Computed values

* AlCoMnTa in F$\bar{4}$3m, 1.5 GPa: HSE06 calculated E$_g$ (direct) 1.559 eV
* In$_2$Cd$_3$O$_6$ in R3m: BEEF-vdW (remark: doubtful: the gap is so narrow that the bands may be crossed or inverted) calculated E$_g$ (direct) 0.073 eV
* CsKPdGe2 in #187: HSE06 calculated E$_g$ (direct) 0.893 eV
* IrRbSe$_2$ in R$\bar{3}$m: HSE06 calculated E$_g$ (direct) 2.139 eV
* YAcNa$_2$S$_4$ in P2/m, 4.5 GPa: PBEsol calculated E$_g$ (direct) 2.119 eV
* TiSi$_4$C$_5$ in Imm2: HSE06 calculated E$_g$ (direct) 2.049 eV
* GaB$_2$P$_3$ in P3m1: r²SCAN+D4 calculated E$_g$ (direct) 1.528 eV
* Ga$_2$ScN$_3$ in Imm2, cell parameters taken from ScIn$_2$N$_3$: HSE06 calculated E$_g$ (direct) 2.466 eV